1. TaPt₁₂Al₃ in P4/mmm, Bᵢ[0], 32-atom cell: TM density of states within about 0.4 eV of the Fermi level 0.333 states/eV per atom
2. PdSe in P4₂/mmc, As_Se, 12.5% As: rSCAN density of states within about 0.4 eV of the Fermi level 0.527 states/eV per atom
3. LaPd₄Al₃ in C2/m: DFT (r2SCAN) density of states within about 0.4 eV of the Fermi level 0.442 states/eV per atom
4. rock-salt YS in Fm-3m, Se substituting for S, 25% Se: HLE17 density of states within about 0.4 eV of the Fermi level 0.499 states/eV per atom
5. Co₃Ni₄ in I4/mmm, Ag_Ni (site 2 of 2), 25% Ag: DFT (r2SCAN) density of states within about 0.4 eV of the Fermi level 0.914 states/eV per atom, spin polarisation near the Fermi level -70.27 %, net spin moment of the cell 7.612 μB, largest spin moment on one atom 2.006 μB
6. VMo₃Ga₂C₂ in P3m1, C_Ga[0] (next to 6 Ga and 6 Mo), 32-atom cell: DFT (r2SCAN) density of states within about 0.4 eV of the Fermi level 0.540 states/eV per atom
7. PtPdNi₂Ge₄ in Pm, Zn_Pt, 1 in 4: HSE12s density of states within about 0.4 eV of the Fermi level 0.236 states/eV per atom
8. A15 Nb₃Si in Pm3̄n, Bi_Si, 1 in 16: DFT (LDA) density of states within about 0.4 eV of the Fermi level 1.053 states/eV per atom
9. Ti₃AsN in Cmcm, N_As[0], 30-atom cell: DFT (PBEsol) density of states within about 0.4 eV of the Fermi level 0.530 states/eV per atom
10. AgTaS₃ in Cmcm: r²SCAN+SOC (remark: doubtful: the average over energy may be far from the value at the Fermi level itself, and can even change the other way) density of states within about 0.4 eV of the Fermi level 0.040 states/eV per atom
11. TbRh3B2 in P6/mmm, C substituting for B, 1 in 12: DFT (PBEsol) density of states within about 0.4 eV of the Fermi level 1.276 states/eV per atom, spin polarisation near the Fermi level -70.09 %, net spin moment of the cell 35.74 μB, largest spin moment on one atom 5.894 μB
12. Sc₄RhPd₂In in R3̄m: HSE12s density of states within about 0.4 eV of the Fermi level 0.436 states/eV per atom
13. Fe2CoGaC in P2/m, S substituting for C, 1 in 6: GAM density of states within about 0.4 eV of the Fermi level 0.810 states/eV per atom, spin polarisation near the Fermi level -55.22 %, net spin moment of the cell 30.37 μB, largest spin moment on one atom 2.355 μB
14. BaLaPd₂Sb₂ in P3̄m1, Ba_La[0], 24-atom cell: DFT (PBEsol) (remark: doubtful) density of states within about 0.4 eV of the Fermi level 0.561 states/eV per atom
15. TaRuPtPd in Pmmm, Ru_Ta[0], 32-atom cell: BEEF-vdW density of states within about 0.4 eV of the Fermi level 0.827 states/eV per atom
16. GeSi₁₂C₃ in Cm: GFN1-xTB (tight binding) density of states within about 0.4 eV of the Fermi level 0.184 states/eV per atom